NbB2 in P6/mmm, Re migration by the vacancy mechanism, on Nb's site, paired with a vacancy of Nb by RPBE on r2SCAN geometries (remark: not checked against measurements) -> solute–vacancy binding enthalpy at 0 K (positive when the pair is bound) 0.17 eV
single Al atom adsorbed on Cu(110) at a biaxial strain of −1.5% by transition-state theory on r2SCAN+rVV10 (remark: not checked against measurements; the prefactor is assumed, and may be tenfold off) -> exchange rate per path with a surface atom at 25 °C 8e+08 s⁻¹, exchange rate per path with a surface atom at 100 °C 4.3e+09 s⁻¹, exchange rate per path with a surface atom at 250 °C 3e+10 s⁻¹, exchange rate per path with a surface atom at 400 °C 8.8e+10 s⁻¹
a-GaZnO (Ga:Zn = 1:2), O atom (bonded to 1 Ga and 2 Zn; 3.93 Å from the defect) at interstitial H (charge +1; as a hydroxyl; nearest metals Zn at 2.3 Å, Zn at 2.4 Å, Ga at 2.5 Å, Zn at 2.5 Å and Zn at 2.5 Å) by LAK on r2SCAN geometries (remark: such values missed their lab check; a learned potential made the glass) -> ¹⁷O quadrupolar coupling constant C_Q -3.89 MHz
a-InZnO (In:Zn = 1:2), O atom (bonded to 4 Zn; 2.81 Å from the defect) at an O vacancy (charge 0; the missing O was bonded to 3 In and 2 Zn; nearest metals Zn at 1.6 Å, In at 1.9 Å, In at 2.4 Å, Zn at 2.4 Å and In at 2.7 Å) by DFT-r2SCAN (remark: such values missed their lab check; a learned potential made the glass; includes a lasting rearrangement of the glass) -> ¹⁷O quadrupolar coupling constant C_Q -3.07 MHz, asymmetry parameter η of the electric field gradient tensor 0.53
zinc-blende Si₀.₅Ge₀.₅, Zn interstitial (Znᵢ), an ordered alloy, charge +1, spin 1/2, about Td symmetry, nucleus: Ge with 4 Si at 2.40 to 2.47 Å and 1 Zn at 2.83 Å, 2.83 Å from the atom with the most spin, mean of 6 alike by DFT-HSE06 -> net unpaired spin inside the atomic Voronoi polyhedron 0.014 electrons, s-orbital spin population in the atom's PAW sphere 0.003 electrons, p contribution to the site's PAW-sphere spin magnetisation 0.001 electrons, d-projected spin magnetization within the atom's PAW sphere 0.003 electrons
m-hafnium oxide, H interstitial neighboring a W-on-Hf substitution (Hᵢ–W_Hf), charge 0, C1 symmetry, local vibrational mode: the 2nd highest of 3, a bend or wag of H across its bond to W by PBEsol at r2SCAN's lattice -> harmonic wavenumber 1194 cm⁻¹
diamond cubic Si in Fd-3m, Bi on Si's site next to Zn on Si's site, charge 0, spin 1/2, about Cs symmetry, nucleus: Si with 4 Si at 2.35 to 2.36 Å, 6.05 Å from the atom with the most spin, mean of 2 alike by DFT-HSE06 (remark: probably depends on the cell's size) -> net unpaired spin inside the atomic Voronoi polyhedron 0.026 electrons, s-orbital spin population in the atom's PAW sphere 0.001 electrons, p contribution to the site's PAW-sphere spin magnetisation 0.011 electrons, d-projected spin magnetization within the atom's PAW sphere 0.001 electrons
a-HfO₂-coated a-In₃GaZn₂O₈, O atom (bonded to 1 H at 1.00 Å, 1 Ga at 2.02 Å and 2 In at 2.18 to 2.44 Å; bonded to the added H; 3.0 Å into the amorphous In3GaZn2O8 from the interface) at an O vacancy with added 2 H (charge +4; 2.1 Å into the amorphous In3GaZn2O8 from the interface) in a stack by DFT-HSE06 (remark: one small model of the interface; includes a wider rearrangement of the stack; the passivant doesn't stay bonded at the defect) -> oxygen partial atomic charge (IAO scheme, ground state) -0.74 e
a-InGaZnO₄ (cooling rate 3 K/ps), O atom (neighbours Zn at 1.98 Å (which has 4 O), In at 2.08 Å (5 O), In at 2.13 Å (5 O), In at 2.54 Å (4 O); 3.09 Å from the defect) at an O vacancy (charge 0; the missing O was bonded to 3 In; nearest metals In at 1.9 Å, In at 2.0 Å, In at 2.1 Å, Zn at 2.9 Å and Ga at 3.4 Å), 1 eV broadening, energy scale calibrated to ZnO's measured peak by r2SCAN with a full core hole (remark: such values missed their lab check; a learned potential made the glass) -> O K-edge absorption threshold (taken at a cross-section of 0.25 Mb) 531.13 eV, O K-edge XAS centroid (528–548 eV) 538.17 eV, energy of the 1st of 4 peaks in the oxygen K-edge X-ray absorption spectrum 532.4 eV, photon energy of O K-edge absorption peak 2 of 4 535.1 eV, position of the 3rd of 4 oxygen K-edge X-ray absorption peaks 537.6 eV, O K-edge XANES peak energy (peak 4 of 4) 541.4 eV
interstitial H near the interface of HfO2/SiO2 on Si0.75Ge0.25(001) strained to Si, 3.7 Å into the Si0.75Ge0.25 from interface 1, the upper (001) face of Si0.75Ge0.25 against SiO2, bonded to 2 Si at charge +1, bonded to 1 Si at charge -1 by DFT-HSE06 (remark: one site in one model; shallow levels aren't counted) -> thermodynamically stable charge state for E_F at the Si₀.₇₅Ge₀.₂₅ valence band maximum 1 e, lowest-energy charge state with the Fermi level at the Si₀.₇₅Ge₀.₂₅ CBM -1 e
hexagonal boron nitride, O-on-N substitution (ON), net spin 0 μB at charge +1 and 1 μB at charge 0 by HISS (remark: the carrier changes its orbital on the way; from an extrapolated curve; such barriers missed their lab check, and real ones can be far lower) -> classical electron capture barrier at charge +1 from the configuration coordinate diagram 0.03 eV, Marcus-theory energy barrier to electron capture, initial charge +1 0.05 eV, Marcus barrier for hole capture in charge state 0 2.48 eV
4H-silicon carbide in P6₃mc, antisite Si on the C sublattice neighboring an Al-on-Si substitution (SiC–AlSi), on the quasi-cubic site of C and the quasi-cubic site of Si, net spin 0 μB at charge +1 and 1 μB at charge 0 by DFT-HSE06 (remark: such values missed their lab check) -> free-to-bound emission linewidth at 0 K (electron capture in charge state +1) 0.37 eV
aluminum arsenide, Te-on-As substitution neighboring a Be-on-Al substitution (TeAs–BeAl), charge 0, atom: Be with 3 As at 2.27 Å and 1 Te at 2.54 Å, part of the defect by r2SCAN ΔSCF (remark: such values missed their lab check, which had only other elements; one k-point can split like atoms by about 0.3 eV; functionals differ on Be's initial-state shifts; less sure, as charge may have moved towards the hole) -> final-state contribution to the Be 1s core-level shift relative to Be on the Al site in charge state -1 0.07 eV
a free-standing (10-10) film of 6 cation layers cut from wurtzite (P63mc) ZnO, 2×1 cell, bare, doped with 1 Be for Zn per 34 Å² cell, dopants in the middle layers by r2SCAN+rVV10 (remark: not checked against measurements) -> average bond-vector distortion on doping, cation layer 1 from the surface, two-face average 0.04 Å, average bond-vector distortion on doping, cation layer 2 from the surface, two-face average 0.06 Å, average bond-vector distortion on doping, cation layer 3 from the surface, two-face average 0.13 Å
Ru(0001)-(2×2) with 0.25 ML of O in hcp sites, C atom (in C8H20N2Si; bonded to 2 H, N and C; C-N 1.47 Å, C-C 1.52 Å; one of 2 alike) of reacted SiH2(NEt2)2 (split into C8H20N2Si (on O and Ru) and 2 × H (on Ru)), coverage 0.57 per nm² by RPBE ΔSCF on r2SCAN+rVV10 geometries (remark: not checked against measurements; other products may be lower) -> core-level C 1s binding-energy shift (relative to C bonded to 2 H, N and C in gaseous SiH2(NEt2)2, after adding the adsorbate-free surface's work function) -0.63 eV
H₂* → 2 H* on aluminum/iridium-terminated IrAl(110) precovered with 8.8 CH₃* per square nanometre, 1.02 nm² cell by optB88-vdW//rev-vdW-DF2 (remark: the same calculation in rev-vdW-DF2 missed its lab check on clean surfaces' barriers; the barrier may be too low, as DFT didn't follow the whole path) -> activation energy (E_a) relative to the adsorbed reactant state 1.45 eV, activation barrier for the back reaction starting from separately adsorbed products 1.95 eV, transition-state level on the energy profile, with the gas-phase reactant as zero 1.37 eV